First-principles data

PBEsol ΔSCF on r2SCAN+rVV10 geometries gives an N atom (bonded to 2 C and Si; one of 3 alike) of intact adsorbed SiH(NMe2)3 on bare Co(0001) (coverage 1.19 per nm²) (remark: not checked against measurements; at best metastable, as a reacted form is lower; the hole is probably overscreened in this small cell) a ΔBE(N 1s) vs. N bonded to 2 C and Si in SiH(NMe2)3(g) (adsorbate-free surface work function added) of 0.15 eV. DFT (PBEsol) gives Sn migration by the interstitial mechanism in CaF2 [Fm-3m] (path: the lowest for long-range travel, charge 0) (remark: depends on the cell's size; a rival form or path lies close; not checked against measurements) a migration volume ΔV_m = ∂E_m/∂P of 5.4 Å^3, a dE_m/dε for in-plane biaxial strain, (001) plane (ε > 0 in tension, min. over orientations) of -120 meV/%, a rate of change of the diffusion barrier with equibiaxial tensile strain in the (001) plane, highest value over orientations of 58 meV/%, a lower limit over orientations of the slope of hopping barrier versus tensile strain, uniaxial loading along [110] of -147 meV/% and a highest change in migration barrier per unit tensile strain over all orientations, uniaxial stress along [110] of 85 meV/%. harmonic transition-state theory on r2SCAN+rVV10//rev-vdW-DF2 gives the reaction HCHO* → HCO* + H* on Ir(100) (remark: the same calculation in rev-vdW-DF2 missed its lab check on barriers) a log10 of the forward rate constant in s⁻¹ at 200 °C of 13.0, a log10 of the forward rate constant in s⁻¹ at 300 °C of 13.1, a log10 of the forward rate constant in s⁻¹ at 400 °C of 13.1, a log₁₀(k_−1/s⁻¹), reverse step, per site with θ = 1 for each reacting adsorbate, T = 300 °C of 5.5 and a log10 of the probability of reaction per surface impingement from the gas at 300 °C of 0.0. r2SCAN+rVV10 predicts that one Y atom on substrate-free monolayer 1H-MoTe2 with an isolated O_Te point defect in the top Te sublayer (where it lands from below) has a QTAIM charge of Y of 1.18 e, a Hirshfeld magnetic moment of Y of 1.05 Bohr magnetons, a total magnetic moment of 3 Bohr magnetons and a distance of closest approach between Y and Te atoms of 2.90 Å. r2SCAN meta-GGA gives NbN [Fm-3m] (in biaxial tension in (100), equal strains in the plane, free along its normal) (remark: not checked against measurements; in r2SCAN the structure is unstable, or nearly so, even before it's strained; earlier instabilities weren't tested) an ideal biaxial tensile strength σ_id (first peak in true stress) of 39.6 GPa, a biaxial engineering strain at peak stress of 14 % and an ideal strength normalized by the biaxial modulus of 0.051. HSE06-D3(BJ)//r2SCAN+rVV10 gives the etch step *AlCl2 + HCl(g) → *AlCl2-Cl + H (on 1 N), where Cl is shared with Al (HCl splitting its H-Cl bond; once the site has reacted with 2 HCl) on clean AlN(10-10) (0.93 nm² cell) (remark: the reference surface relaxed to a lower form; the site starts with other ligands than the equation's) a calculated E_g of the thin slab before reaction, surface states included of 3.98 eV, a pre-reaction highest occupied energy level of the slab with respect to vacuum of -7.36 eV and an E_LUMO (slab, before reaction, vs. vacuum) of -3.38 eV. HSE06 hybrid DFT predicts that a near-interface H-decorated C_Si defect in the polar-face SiO2/4H-SiC stack (1.4 Å into the 4H-SiC from interface 2, the C face, (000-1), of 4H-SiC against SiO2) (remark: one site in one model) has a net spin moment of the cell at charge 0 of 1 Bohr magnetons and a largest Hirshfeld-projected spin on any one atom, an C atom, charge state 0 of 0.43 Bohr magnetons. r2SCAN+rVV10 predicts that the etch step (*Ge)2GeH2 → the surface without it + GeH2(g) (GeH2 leaving; once the site has reacted with 1 H2) on Ge(100)-(2×1), with one H on each dimer atom (1.28 nm² cell) (remark: its k-points omit Γ, so the gap may be too wide) has a pre-reaction highest occupied energy level of the slab with respect to vacuum of -4.93 eV, an E_LUMO (slab, before reaction, vs. vacuum) of -3.45 eV, a highest occupied energy level of the slab relative to vacuum after the reaction step and removal of any gaseous product of -5.07 eV and a lowest unoccupied energy level of the slab relative to vacuum after the reaction step and removal of any gaseous product of -4.61 eV. LAK on r2SCAN geometries gives an O atom (bonded to 1 In and 2 Ga; to 2 In and 2 Ga without the defect; 3.10 Å from the defect) at an O vacancy (charge 0; the missing O was bonded to 3 Ga; nearest metals Ga at 1.2 Å, Ga at 1.7 Å, Ga at 3.0 Å, Zn at 3.1 Å and Ga at 3.5 Å) in amorphous multicomponent oxide with In, Ga and Zn cations in a mole ratio of 1:4:1 (remark: such values missed their lab check; a learned potential made the glass) a ¹⁷O NMR quadrupolar coupling parameter C_Q of -2.87 MHz. LAK on r2SCAN geometries gives an O atom (bonded to 2 Ga and 1 Zn at 1.80 to 1.85 Å) in amorphous Ga-Zn oxide (Ga:Zn = 1:2) (defect-free, quenched sample 7) (remark: such values missed their lab check; a learned potential made the glass) a ¹⁷O NMR quadrupolar coupling parameter C_Q of 4.68 MHz. r2SCAN+rVV10 gives a surface Hf atom (bonded to 4 O and 2 F, and to O of the adsorbate; 1.0 Å below the adsorbate-free surface's top heavy atom) beside intact adsorbed acetic acid on fluorinated (001) surface of monoclinic HfO2 with a bridging F coverage of 7.6 nm⁻² (coverage 0.95 per nm²) (remark: one of several forms of this termination; the surface is metastable, as it has a lower form) a smallest bond length d(Hf–O) of 1.99 Å, a d_max(Hf–O) of 2.25 Å, a smallest bond length d(Hf–F) of 2.10 Å, a d_max(Hf–F) of 2.14 Å and a d(Hf–O_ads) of 2.18 Å. DFT (PBEsol) predicts that Mn at the coincidence-site interface formed by joining Ir(111) to Ti(0001) (one solute atom per 1.02 nm², matched at 16:13 surface cells, rotated by 13.9°, Ti strained by 2.7% and 2.7%) (remark: the same calculation in r2SCAN missed its lab check; an idealized interface, with no sites tried inside the Ti; the interface's composition is only metastable; a lower structure may exist; the conductor would break within itself first) has an effect of solute on work of separation, per solute atom, Rice-Wang (positive = cohesion-enhancing, negative = embrittling), Ti-side fracture surface carrying the solute of 1.53 eV. LAK on r2SCAN geometries predicts that MgZnO2 (Pmc21) with Cl on 6.25% of the O sites (2.6×10²¹ cm⁻³) (ordered alloy, periodic array of neutral dopants, site beside 2 Mg and 2 Zn, at the undoped r2SCAN lattice, site symmetry m, no spin-orbit coupling) (remark: not checked against measurements; another form is close in energy, and other methods may prefer it) has a ΔE_V on doping (host-core aligned) of -0.122 eV, a VBM spectral weight of 87 %, a chlorine character of the valence band edge of 0.9 %, a shift of the conduction band minimum on doping, referenced to the host atomic cores of 0.062 eV, a Bloch character retained by the conduction band edge of 96 % and a fraction of the conduction band edge state on chlorine of 3.0 %. HSE06 hybrid DFT predicts that an O vacancy–H complex in the interface region of Al2O3 on 4H-SiC(0001) (0.8 Å into the amorphous Al2O3 from interface 1, the Si face, (0001), of 4H-SiC against Al2O3) (remark: one site in one model; includes a wider rearrangement of the stack; involves a charge that breaks a bond of the interface's own; not checked against measurements) has a binding energy (positive if bound) relative to interstitial H 4.6 Å into the amorphous Al2O3 (Fermi level at mid-gap of 4H-SiC) of -0.03 eV and a binding energy (positive if bound) relative to interstitial H 4.6 Å into the amorphous Al2O3 (Fermi level at the CBM of 4H-SiC) of -2.53 eV. RPBE//rev-vdW-DF2 gives the surface reaction MoBr4_ad → MoBr3_ad + Br_ad on Si-terminated MoSi2(112) (tetragonal phase) in the presence of 7.3 coadsorbed H per nm² (1.24 nm² cell) (remark: the surface itself rearranges; the layer rearranges into a higher form than its reference, and a lower one may exist) an activation barrier relative to the adsorbed reactant of 0.00 eV, an apparent activation energy relative to the gas-phase reactant of 0.06 eV and a transition-state destabilisation relative to the clean surface, both energies referenced to the gas (positive = less stable) of 1.47 eV. HSE06 on r2SCAN+rVV10 geometries predicts that BaTiO3 in the perovskite structure with 4 Na and 4 Nb substituting for Ba and Ti, respectively, per 8 f.u. (one quasi-random cell, stress-free, space group Cc) (remark: not checked against measurements) has a calculated E_gap of 3.18 eV. r2SCAN on HSE06 geometries predicts that Mg on Si's site next to interstitial Na in alpha-quartz SiO2 [P3221] (charge 0, spin 1/2, about C1 symmetry, nucleus: O with 1 Si at 1.64 Å, 1 Mg at 1.97 Å and 1 Na at 2.46 Å, with the most spin) has an oxygen-17 quadrupole coupling constant (QCC) of -7.27 MHz and a net unpaired spin inside the atomic Voronoi polyhedron of 0.493 electrons. r2SCAN with HSE06 band edges gives arsenic replacing oxygen in ordered Hf0.5Zr0.5O2 [P-1] (an ordered alloy, on the 2i site with 1 Hf + 2 Zr + 1 O neighbours at a mean 2.20 Å, in the growth that favours it most, with chemical potentials relative to the elements of 0 eV for As and -4.18 eV for O) (remark: not checked against measurements) a defect formation energy ΔH_D,q (q = +2, E_F = E_V) of -1.38 eV and a defect formation energy ΔH_D,q (q = -2, E_F = E_V) of 13.79 eV. optB88-vdW//rev-vdW-DF2 predicts that MoI4(ads) → MoI3(ads) + I(ads) on Mo(110) at a H precoverage of 10.7 nm⁻² (1.12 nm² cell) (remark: the same calculation in rev-vdW-DF2 missed its lab check on clean surfaces' barriers; the barrier may be too high, as the path starts above the reactants' lowest state; any barrier to entering the layer is left out) has an apparent activation energy relative to the gas-phase reactant of -4.65 eV. r2SCAN+rVV10 predicts that a surface Si atom (bonded to 3 N and H; 0.3 Å above the adsorbate-free surface's top heavy atom) beside intact adsorbed ZnEt2 on bare β-Si3N4(10-10) (coverage 0.76 per nm²) (remark: at best metastable, as a reacted form is lower) has a smallest bond length d(Si–N) of 1.67 Å, a d_max(Si–N) of 1.69 Å and a d_Si-H of 1.68 Å. LAK on r2SCAN geometries gives a Zn atom (neighbours O at 1.94, 1.95 and 2.05 Å; H at 1.76 Å; nearest metal Zn at 2.62 Å; 1.76 Å from the defect) at an O vacancy holding two H (charge +2; as one H on metal and a hydroxyl; the missing O was bonded to 1 Ga and 3 Zn; nearest metals Zn at 1.8 Å, Zn at 1.9 Å, Ga at 2.2 Å, Zn at 2.9 Å and Ga at 3.3 Å) in amorphous multicomponent oxide with In, Ga and Zn cations in a mole ratio of 1:3:2 (remark: such values missed their lab check; a learned potential made the glass; the sign means little, as η is near 1) a zinc-67 quadrupolar coupling C_Q of -17.0 MHz and an electric field gradient asymmetry parameter of 0.91. PBEsol ΔSCF on r2SCAN+rVV10 geometries gives a surface Si atom (bonded to 3 Si, and to F of the adsorbate; 2.0 Å below the adsorbate-free surface's top heavy atom) beside reacted ClF3 (split into ClF (with no bond to the surface), CH3F (with CH3 from the slab, with no bond to the surface) and F (on Si)) on Si(111) surface with each topmost Si atom capped by one CH3 (coverage 0.87 per nm²) (remark: other products may be lower) a Si 2p3/2 core-level binding energy (CLBE, from the surface's pre-adsorption vacuum level, aligned to one measured peak) of 104.27 eV and a XPS chemical shift of Si 2p3/2 from the substrate component of 1.07 eV. DD-PBE0 on r2SCAN+rVV10 geometries predicts that perovskite SrZrO3 with 1 In for Zr and 1 F for O in 8 formula units (lowest arrangement found, stress-free, space group P1) (remark: not checked against measurements) has a calculated E_gap of 5.62 eV. r2SCAN on HSE06 geometries gives Sn on La's site in hexagonal La2O3 [P-3m1] (charge -2, spin 1/2, about C1 symmetry, nucleus: O with 4 La at 2.34 to 2.58 Å, 3.46 Å from the atom with the most spin) (remark: this charge is never the stable one; in a test radical the isotropic part was over 25% off the all-electron value) a ¹⁷O A_iso of -12.4 MHz and a uniaxial hyperfine constant b of the oxygen-17 nucleus (A∥ = a + 2b) of -4.48 MHz. HSE06 on r2SCAN geometries predicts that a Zn atom (neighbours O at 1.97, 2.01 and 2.07 Å; H at 1.62 Å; nearest metal Zn at 2.82 Å; 1.62 Å from the defect) at interstitial H (charge -1; as H on metal; nearest metals Zn at 1.6 Å, Zn at 1.7 Å, Zn at 2.5 Å, Zn at 3.0 Å and Ga at 3.0 Å) in amorphous Ga-Zn-O with Ga:Zn = 1:5 (remark: such values missed their lab check; a learned potential made the glass; usually not the lowest form at this charge; includes a lasting rearrangement of the glass) has a zinc-67 quadrupolar coupling C_Q of -17.7 MHz and an electric field gradient asymmetry parameter of 0.72. r2SCAN with semicore states predicts that an In atom (bonded to 5 O at 2.05 to 2.26 Å) in amorphous multicomponent oxide with In, Ga and Zn cations in a mole ratio of 2:1:3 (defect-free, quenched sample 6) (remark: such values missed their lab check, which had only other elements; a learned potential made the glass) has a ¹¹⁵In NQCC (C_Q) of -395 MHz. RPBE//r2SCAN+rVV10 predicts that the reaction O-H* + Hf(NMe2)4 → O-Hf(NMe2)3* + HNMe2 (first ligand exchange) on GaAs(110), with one OH on each top Ga and one H on each top As (1.35 nm² cell) (remark: r2SCAN+rVV10 missed its lab check on barriers; a barrierless path may exist; a lower path may exist; a more strongly bound state lies off this path) has an activation barrier relative to the adsorbed state of 0.04 eV. harmonic transition-state theory on RPBE//rev-vdW-DF2 predicts that the reaction O3* → O2* + O* on Ni(111) (remark: it probably has a faster way to split; no saddle, as the path falls straight to the products; further bonds break past the saddle) has a log₁₀(k_−1/s⁻¹), reverse step, per site with θ = 1 for each reacting adsorbate, T = 300 °C of -7.6. DD-PBE0 on HSE06 geometries gives mercury replacing gallium in monoclinic gallium oxide (charge 0, spin 1/2, on the Ga site with 6 O at a mean 2.00 Å, about C1 symmetry) a total gallium spin population of 0.00 electrons, a total mercury spin population of 0.26 electrons and a total oxygen spin population of 0.74 electrons. r2SCAN+rVV10//rev-vdW-DF2 gives the reaction Rh(EtCp)(cod)* → Rh(cod)* + (EtCp)* on Rh(211) precovered with 7.3 CO per nm² (1.78 nm² cell, cod: 1,5-cyclooctadiene) (remark: the same calculation in rev-vdW-DF2 missed its lab check on clean surfaces' barriers; the slab's lower magnetic state isn't used) an activation barrier relative to the adsorbed reactant of 0.75 eV and an apparent activation energy relative to the gas-phase reactant of -1.99 eV. PBEsol on HSE06 geometries predicts that the nitrogen–manganese complex (N_i–Mn_Ga) in gallium nitride (charge -1, spin 2, about Cs symmetry, nucleus: Ga with 4 N at 1.85 to 1.94 Å, 3.36 Å from the atom with the most spin, mean of 2 alike) has a ⁶⁹Ga quadrupolar coupling constant C_Q of -14.7 MHz and a net unpaired spin inside the atomic Voronoi polyhedron of 0.007 electrons. binary-encounter-Bethe (BEB) theory on Hartree-Fock orbitals with an ωB97M-V threshold gives gaseous AlH2(PH3) (name: dihydrido(phosphine)aluminium) (remark: this method missed its lab check) a maximum total EI cross section of 9.52 Å².